Simulation summary

clean, distorted cubic TaN(100) surface, C atom (bonded to H and 2 C, and to Ta of the surface; one of 2 alike) of intact adsorbed thiophene, coverage 0.65 × 10¹⁴ cm⁻² by RPBE ΔSCF on r2SCAN+rVV10 geometries (remark: its lab check passed, but had no case like this; the thin slab distorts; the surface is metastable, as it has a lower form; the slab is probably too thin, so it may be 0.4 eV off) -> C 1s BE (vs. EF, one-point calibration to experiment) 284.73 eV
Ni thermal ALD on the Ni(111) surface with Ni(acac)2 as the precursor and O2 as the co-reactant, doses: 10 Pa for 2 s then 100 Pa for 10 s, with 5 s purges, acac: acetylacetonate by a mean-field microkinetic model on RPBE//rev-vdW-DF2 (worse than guessing on published processes) (remark: this model missed its lab check; the growth of metal is probably false, as such processes give oxides; the model has no sink for the precursor's carbon, so any that stays limits growth; saturation is unsure, as dense layers rebuild the surface; no growth of Ni; that may be false, as this functional puts deposition too far uphill) -> net areal density of Ni atoms added per cycle at 300 °C 0.00 atoms/nm², net areal density of Ni atoms added per cycle at 400 °C 0.00 atoms/nm²
bare Ta(110) surface, reaction MoOCl4 → MoOCl3* + Cl* (dissociative adsorption), in-plane supercell area 1.23 nm² by rev-vdW-DF2//r2SCAN+rVV10 (remark: not checked against measurements; other bonds change too) -> overall reaction energy, from the separated reactants to the product -8.20 eV
solid In(C4H10NO)(tBu)2 (C4H10NO has SMILES CNCCC[O-]), molecular crystal, space group Pbcn, 8 formula units per primitive cell, hypothetical packing copied from the Ga analogue by PBE0-D4//rev-vdW-DF2 (remark: the same calculation in rev-vdW-DF2 missed its lab check on differences between like compounds) -> E_sub (no ZPE or thermal corrections) 114.4 kJ mol⁻¹, sublimation enthalpy at 298 K from the static energy with a −2RT correction 109.5 kJ mol⁻¹, change in D4 dispersion energy on sublimation (static, gas minus crystal) 92.4 kJ mol⁻¹
3C-SiC, carbon–carbon defect pair (C_Si–C_Si), charge-state-specific ground-state geometry by DD-r2SCAN (remark: not checked against measurements) -> trap level Et − Ev (2+/+) 0.20 eV, pressure coefficient of ε(+2/+1) − EV -5 meV/GPa, pressure coefficient of the depth of the (+2/+1) charge transition level below the conduction band edge 3 meV/GPa
α-Al2O3 [R-3c], F on O's site next to interstitial H, net spin 1 μB at charge +3 and 0 μB at charge +2, in a metastable form at charge +3 by HISS (remark: the pair isn't bound at some charges; such barriers missed their lab check, and real ones can be far lower) -> classical activation energy for hole capture at charge +2, from the CC diagram 0.16 eV, Marcus barrier height for hole trapping at the defect with charge +2 0.16 eV
HCl adsorbed on Si-terminated tetragonal WSi2(112) precovered with 7.2 N per nm², 1.24 nm² cell by RPBE//rev-vdW-DF2 (remark: the same calculation in rev-vdW-DF2 missed its lab check on clean surfaces; the surface itself rearranges; an adsorbed state may be short-lived) -> binding energy to the surface (negative if bound) 0.01 eV, ΔΔE_ads vs. clean surface (positive = weaker binding) -0.01 eV
amorphous indium-gallium oxide (1:2 In:Ga), In atom (bonded to 6 O; to 5 O without the defect; 2.47 Å from the defect) at an O vacancy holding two H (charge +2; as one H on metal and a hydroxyl; the missing O was bonded to 1 In and 2 Ga; nearest metals Ga at 1.9 Å, In at 2.2 Å, Ga at 2.5 Å, Ga at 2.8 Å and Ga at 3.6 Å) by r²SCAN (remark: such values missed their lab check, which had only other elements; a learned potential made the glass) -> ¹¹⁵In NQCC (C_Q) -204 MHz, quadrupole asymmetry parameter η 0.89
monoclinic ZrO2 [P21/c], Ni on Zr's site, charge +1, spin 1/2, about C1 symmetry, nucleus: O with 1 Ni at 1.87 Å and 3 Zr at 2.19 to 2.32 Å, 3.8 Å from the atom with the most spin by PBEsol on HSE06 geometries (remark: a lower, rearranged state exists) -> ¹⁷O hyperfine coupling (Axx + Ayy + Azz)/3 3.94 MHz, anisotropic part b of the ¹⁷O hyperfine interaction (A∥ = a_iso + 2b) 3.14 MHz, ¹⁷O quadrupole coupling constant -6.31 MHz, ∫(ρ↑ − ρ↓) dV over the atom's Voronoi cell -0.006 electrons
WC [P-6m2], vacancy-mediated migration of scandium, at a W lattice site with a paired W vacancy, rich limits bounded by the pure elements or by spontaneously forming vacancies, no competing compounds included by PBEsol on r2SCAN geometries (remark: the same calculation in r2SCAN missed its lab check; may not be converged with the cell's size; diffusion in real samples may be far faster) -> Ea for diffusion, equilibrium cv, W-rich 10.05 eV, Ea for diffusion, equilibrium cv, C-rich 9.55 eV
amorphous 10:1:1 indium-gallium-zinc oxide, O atom (of a hydroxyl; neighbours In at 2.14 Å (which has 5 O), In at 2.20 Å (6 O); H at 0.977 Å; 0.98 Å from the defect) at interstitial H (charge +1; as a hydroxyl; nearest metals In at 2.6 Å, Ga at 2.7 Å, In at 2.7 Å, In at 3.3 Å and In at 3.4 Å) by r2SCAN with a full core hole (remark: such values missed their lab check; a learned potential made the glass; includes a lasting rearrangement of the glass) -> defect-induced shift of the same atom's O K-edge onset 1.32 eV, centre-of-gravity shift of the O K-edge absorption spectrum with respect to the same atom in the defect-free cell 0.74 eV
rutile SnO2 [P4_2/mnm], zinc–tantalum defect pair (Zn_Sn–Ta_Sn), charge 0, spin 1/2, about Cs symmetry, nucleus: Zn with 5 O at 2.01 to 2.27 Å, part of the defect, 2.27 Å from the atom with the most spin by DD-PBE0 on HSE06 geometries -> ⁶⁷Zn quadrupolar coupling constant CQ 19.0 MHz, ∫(ρ↑ − ρ↓) dV over the atom's Voronoi cell -0.004 electrons
GaN, vacancy–beryllium defect pair (V_Ga–Be_Ga), total magnetic moment 2 μB for q = +2 and 1 μB for q = +1 by DD-r2SCAN + one-dimensional multiphonon theory with HSE06 coupling (remark: the same atoms are lower as another defect; from an extrapolated curve; such values missed their lab check badly, and real capture can be far faster) -> direct multiphonon hole capture cross-section at room temperature, charge state +1 1.1e-17 cm²
1L MgCl2 on 1L PtS2 in parallel orientation with AbC BcA registry, stacking listed bottom to top, anions in uppercase, layers strained to a common in-plane lattice constant by optB86b-vdW (remark: not checked against measurements) -> energy of the valence band top measured from the vacuum level above -6.363 eV, E_CBM w.r.t. the vacuum above the top surface -4.627 eV
diamond cubic Si [Fd-3m], B on Si's site next to S on Si's site, net spin 0 μB at charge +1 and 1 μB at charge 0 by HSE (remark: such barriers missed their lab check, and real ones can be far lower) -> activation barrier for capture of an electron at charge +1, Marcus model 0.36 eV
interstitial C near the interface of amorphous SiO2 on amorphous InGaZnO4, 1.4 Å into the amorphous InGaZnO4 from interface 2, bonded to 1 Ga + 2 O at charge +2, bonded to 2 O + 1 Zn at charge 0 by HSE (remark: one site in one model; the glass itself may hold the carrier; includes a wider rearrangement of the stack; the defect moves or rebonds away from this site; not converged with the cell's size; this method missed its lab check; includes rebonding) -> mass-weighted displacement ΔQ between charge states +2 and 0 20.5 amu^½ Å
FE Hf0.5Zr0.5O2(001) (Pca2_1) between Si-terminated CoSi2(001) plates with no voltage across them, 8 cation planes thick, ordered alloy, fluorite-type CoSi2 strained to fit the film, abrupt single-domain model, polarization counted from cubic fluorite, with 1/2 F added for each outermost cation at its top interface, at the top electrode by RPBE on r2SCAN+rVV10 geometries (remark: the same calculation in r2SCAN+rVV10 missed its lab check; the electrode is strained by up to 5.1%; an electrode reconstructed; includes any change in the interface's bonding) -> change in the interfacial barrier EC − EF on ferroelectric switching (P away from minus toward the electrode) 0.01 eV
NbN [P-6m2], substitutional titanium impurity at the niobium site (Ti_Nb), chemical potentials bounded by the elemental phases or spontaneous vacancy formation, competing compounds not considered by r²SCAN (remark: not checked against measurements) -> defect formation energy of dissolved Ti, Nb-rich chemical potentials, bulk Ti reference -0.55 eV, defect formation energy of dissolved Ti, N-rich chemical potentials, bulk Ti reference -3.21 eV
RuSi [Pm-3m], fully relaxed (110)[001] shear deformation by r²SCAN (remark: past the first instability in r2SCAN) -> ΔV/V0 at shear strain γ = 14% 1.6 %, ΔV/V0 at shear strain γ = 17.5% 2.4 %, ΔV/V0 at shear strain γ = 21% 3.3 %, ΔV/V0 at shear strain γ = 24.5% 4.3 %, ΔV/V0 at shear strain γ = 28% 5.3 %, ΔV/V0 at shear strain γ = 31.5% 6.4 %
gas-phase ligand exchange PtH(CH3)2Cp + SiH4 → PtH2(CH3)Cp + SiH3CH3 by transition-state theory with Eckart tunneling on r2SCAN-D4//ωB97X-D3(BJ) (remark: not checked against measurements) -> log10 k at 100 °C (high-pressure limit, k in cm³ molecule⁻¹ s⁻¹) -38.1, log10 k at 200 °C (high-pressure limit, k in cm³ molecule⁻¹ s⁻¹) -33.0, log10 k at 300 °C (high-pressure limit, k in cm³ molecule⁻¹ s⁻¹) -29.7, log10 k at 400 °C (high-pressure limit, k in cm³ molecule⁻¹ s⁻¹) -27.4
Ti-substituted Pca2₁ ZrO2, 12.5% of cation sites, (001) film with εxx = εyy = +2% in the film plane, one Zr28Ti4O64 SQS supercell, homogeneous reversal via space group Pbcm, O atoms traversing the cation planes by r2SCAN+rVV10 -> transition-state cell volume normalized per cation site 33.27 Å^3, calculated energy band gap (at the transition state) 3.08 eV
ferroelectric Pca2_1 Hf0.5Zr0.5O2(001) film sandwiched between Ti-terminated TiN(111) electrodes under short-circuit conditions, 8 cation planes thick, ordered alloy, rock-salt TiN strained to fit the film, abrupt single-domain model, polarization counted from cubic fluorite, with 1/2 O added for each outermost cation at its top interface, at the bottom electrode by r2SCAN+rVV10 (remark: this method missed its lab check; electrons in the film probably pin an interface's barrier; includes any change in the interface's bonding) -> change in the interfacial barrier EC − EF on ferroelectric switching (P away from minus toward the electrode) 0.48 eV
CH3CH(CH3)OH* → CH3CH(CH2)OH* + H* on Ru(0001) precovered with 9.8 O/nm², slab cell with a surface area of 1.02 nm² by rev-vdW-DF2 (remark: the barrier may be too high, as the path starts above the reactants' lowest state) -> dTS(C-H), breaking bond 1.60 angstrom, transition-state imaginary-mode wavenumber with immobile slab atoms, sign dropped 709 cm^-1, net atomic Bader charges summed over the adsorbate in the transition state -0.01 e, ZPE correction to Ea,fwd -0.13 eV
Ga on Ru's site in amorphous Ru72B28, mean over sites by r²SCAN (remark: not checked against measurements; a learned potential made the glass) -> formation energy of the substitutional atom, bulk Ga and Ru references -0.41 eV
TiO2 [P4_2/mnm], rutile-type, (001)[010] shear, all other stress components relaxed by HSE06 on r2SCAN geometries (remark: the same calculation in r2SCAN missed its lab check; in r2SCAN an instability sets in before the peak) -> τ_ideal (est. at r2SCAN γ_peak) 37.5 GPa
nitrided SiO2/4H-SiC (polar faces), O vacancy with added 2 H (charge +2; 1.3 Å into the amorphous SiO2 from the interface at the Si face (0001) of 4H-SiC; nearest its centre are Si at 1.4 Å, H at 1.6 Å and O at 1.7 Å) in a stack by PBEsol on HSE06 geometries (remark: atoms' shifts narrowly missed their lab check; one small model of the interface) -> defect-induced initial-state C 1s core-level shift for one atom 3.1 Å from the defect center 0.88 eV, defect-induced initial-state C 1s core-level shift for one atom 3.2 Å from the defect center 0.77 eV, defect-induced initial-state N 1s core-level shift for one atom 3.4 Å from the defect center 0.76 eV, defect-induced initial-state Si 2p core-level shift for one atom 3.4 Å from the defect center 0.40 eV, defect-induced initial-state O 1s core-level shift for one atom 3.7 Å from the defect center 0.61 eV, defect-induced initial-state C 1s core-level shift for one atom 4.1 Å from the defect center 2.02 eV
bare (0001) surface of α-quartz SiO2, closed by siloxane bridges, one impact of a neutral 25 eV Ar atom, incident along the normal, aimed at a point 0.1 Å from the highest Si atom, on a line that passes 1.57 Å from O at the top and 1.51 Å from O 0.1 Å below the top, slab at 0 K, at the moment of the greatest force on the projectile by r2SCAN+rVV10 on r2SCAN geometries (remark: not checked against measurements; one trajectory, not a mean) -> potential energy relative to the slab at rest and the projectile at infinity 15.64 eV
Ge(001)-(2×1):Cl, neutral Te atom on Ge's site, in-plane supercell area 1.28 nm² by RPBE//r2SCAN+rVV10 (remark: r2SCAN+rVV10 missed its lab check) -> segregation energy, layer 9 → top layer, referenced to ½ Cl2 for the Cl released from that site, negative if favourable -0.52 eV
MgZn3Se4 [P-43m], interstitial Ta, an ordered alloy, with the pure elements as reservoirs by r2SCAN with HSE06 band edges (remark: a lower state may be missing; not checked against measurements) -> formation energy for EF in the middle of the band gap 3.44 eV, favored charge state for the Fermi level at the gap center 2 e
intermediate in the aqueous cleavage of the Si-C bond of Si(OH)3-CF3 (a cluster model of a low-k film, as made or after a plasma) by HF, 3 further explicit waters, etchant at 1 mol/L, associative path; at this point: adduct by ωB97M-V/SMD//B3LYP-D4 -> Wiberg bond index of the Si–C bond to the leaving group 0.59, IAO net charge q(Si) of the central atom 1.79 e, partial charge on the leaving carbon from intrinsic atomic orbital analysis 0.54 e, WBI(Si–F, new bond) 0.49
Al-terminated D023-ZrAl3(110) covered by a CH3 adlayer, slab cell with a surface area of 1.47 nm² by r2SCAN+rVV10//rev-vdW-DF2 (remark: not checked against measurements; the surface itself rearranges; at best metastable in rev-vdW-DF2) -> average adsorption energy per adsorbate at a coverage of 10.9 nm⁻² (negative if bound) -1.67 eV
reaction Ni(tmeda)(CH3)Cl* + H* → Ni(tmeda)Cl* + CH4* on Al-terminated Ni2Al3(10-11), tmeda: tetramethylethylenediamine by harmonic transition-state theory on RPBE//rev-vdW-DF2 (remark: the barrier may be far too high, as the path may not begin at the reactant's lowest pose; only an estimate, as no saddle converged; further bonds break past the saddle) -> log10 of the reverse reaction rate per site in s⁻¹ at unit coverages and 300 °C -14.8